First-principles data

Formula & Space group & System & Theory & Remark & Substitution energy [eV] \\
\hline
Nb$_{3}$Te$_{4}$ & P6$_{3}$/m & Pb on the Nb site, sublattice concentration 1/12 & r2SCAN+rVV10+SOC & doubtful: it includes the strain energy of another functional's geometry & 2.61 \\
B-Ta2O5 & C2/c & Bi substituting for Ta, 1 in 8 & PET-OMat-S (machine-learned potential) & - & 7.89 \\
Ni$_{6}$V$_{7}$ & R$\bar{3}$m & Fe on the vanadium site (6-fold site), sublattice concentration 1/28 & r2SCAN meta-GGA & - & 0.77 \\
FeB-type titanium monosilicide & - & Sb on the Ti site, sublattice concentration 1/16 & r2SCAN meta-GGA & - & 5.27 \\